Q: What does r²SCAN give for CaSr2F7 [C2/m]?
A: The number of electrons in occupied 2p states per F atom is 5.7 and the centre of gravity of the occupied F 2p states with respect to the top of the valence band is -1.33 eV.

Task: estimate the r²SCAN+U result for CoZnBi2O6 [R3].
Answer: number of electrons in occupied 3d states per Co atom 7.1, centre of gravity of the occupied Co 3d states with respect to the top of the valence band -2.59 eV, number of electrons in occupied 2p states per O atom 5.0 and centre of gravity of the occupied O 2p states with respect to the top of the valence band -3.14 eV